crystal & symmetry & system & method & remark & result \\
\hline
beta-SeO$_2$ & - & - & r²SCAN+rVV10 & - & thermal pressure slope ∂P$_{th}$/∂T along a at room temperature 2.8 MPa/K; thermal pressure coefficient along the b axis at room temperature 2.0 MPa/K; temperature derivative of thermal pressure in the c direction at room temperature 2.1 MPa/K \\
rhombohedral CaSn(H$_2$PO$_2$)$_6$ & #148 & - & r²SCAN and r²SCAN+rVV10 & - & largest ω$_{LO}$ among the polar modes 2492 cm-1 \\
triclinic InPSeS$_3$ & #1 & T/K = 300 & r²SCAN+rVV10 & - & lattice thermal conductivity κ$_L$ in the a direction 2.8 W/(m·K); lattice thermal conductivity along the b axis 2.7 W/(m·K); κ$_L$ along c 3.0 W/(m·K) \\
spinel CdCr2Se4 & Fd-3m & at 600 K & r2SCAN & - & median heat-carrier MFP 65 nm; median speed of heat-carrying phonons 2.2 km s⁻¹; median τ of heat-carrying phonons 21 ps \\
orthorhombic MnPt$_3$O$_6$ & #65 & - & r²SCAN+U & - & rms atomic displacement of manganese per Cartesian direction at 298 K 0.084 Å; rms atomic displacement of platinum per Cartesian direction at 298 K 0.051 Å; rms atomic displacement of oxygen per Cartesian direction at 298 K 0.068 Å \\
NbSbF10 & P-1 & holes & r²SCAN + spin-orbit coupling & The holes are so heavy that they may hop rather than move in bands, which the calculation assumes & Seebeck coefficient (1e+18 cm⁻³ doping, 900 K) 894 uV/K; Seebeck coefficient (1e+19 cm⁻³ doping, 900 K) 696 uV/K; Seebeck coefficient (1e+20 cm⁻³ doping, 900 K) 498 uV/K; Seebeck coefficient (1e+21 cm⁻³ doping, 900 K) 301 uV/K \\
monoclinic BaGeSiS$_4$ & #11 & T/K = 300 & r²SCAN+rVV10 & - & median heat-carrier MFP 33 nm; median speed of heat-carrying phonons 2.2 km s⁻¹; median τ of heat-carrying phonons 12 ps \\
O3-NaRhO$_2$ & - & electron carriers & HSE06 + spin-orbit coupling & - & Seebeck coefficient (1e+18 cm⁻³ doping, 300 K) -633 uV/K; Seebeck coefficient (1e+19 cm⁻³ doping, 300 K) -436 uV/K; Seebeck coefficient (1e+20 cm⁻³ doping, 300 K) -243 uV/K; Seebeck coefficient (1e+21 cm⁻³ doping, 300 K) -87 uV/K \\
cubic Ge$_3$N$_4$ & #220 & - & r2SCAN & - & specific heat c$_v$ at 298 K 0.416 J g⁻¹ K⁻¹ \\
cubic ordered ZnSe$_{0.75}$S$_{0.25}$ & #215 & - & r2SCAN & - & rms atomic displacement of zinc per Cartesian direction at 0 K 0.048 Å; rms atomic displacement of selenium per Cartesian direction at 0 K 0.041 Å; rms atomic displacement of sulfur per Cartesian direction at 0 K 0.050 Å \\
cubic Y$_6$Pt$_{13}$Al$_4$ & #229 & - & r2SCAN & - & directionally averaged linear thermal expansion coefficient α$_L$ at 1000 K 9.1 ppm/°C; directionally averaged linear thermal expansion coefficient α$_L$ at 1300 K 9.1 ppm/°C \\
cubic Y$_3$Ga$_3$Cr$_2$O$_{12}$ & #230 & - & r²SCAN+U & - & vibrational Helmholtz free energy at 50 K 70 meV/atom; vibrational Helmholtz free energy at 100 K 69 meV/atom; vibrational Helmholtz free energy at 200 K 62 meV/atom; vibrational Helmholtz free energy at 298 K 47 meV/atom; vibrational Helmholtz free energy at 600 K -32 meV/atom; vibrational Helmholtz free energy at 1000 K -191 meV/atom \\
spinel ZnSc$_2$O$_4$ & - & T/K = 600 & r2SCAN & - & median heat-carrier MFP 38 nm; median speed of heat-carrying phonons 3.9 km s⁻¹; median τ of heat-carrying phonons 9.7 ps \\
SrTiF6·2H2O & P21/c & - & r2SCAN & - & rms displacement of F along the a axis at 298 K 0.166 Å; r.m.s. amplitude of vibration of fluorine parallel to the b axis at 298 K 0.168 Å; rms thermal displacement of F atoms parallel to c at 298 K 0.167 Å \\
orthorhombic Ga$_5$P$_3$Se$_2$S & #25 & T/K = 600 & r2SCAN & - & median heat-carrier MFP 73 nm; median speed of heat-carrying phonons 2.4 km s⁻¹; median τ of heat-carrying phonons 29 ps \\
itsiite (Ba$_2$CaSi$_4$B$_2$O$_{14}$) & - & T/K = 600 & r2SCAN & - & median heat-carrier MFP 2.3 nm; median speed of heat-carrying phonons 2.3 km s⁻¹; median τ of heat-carrying phonons 1.2 ps \\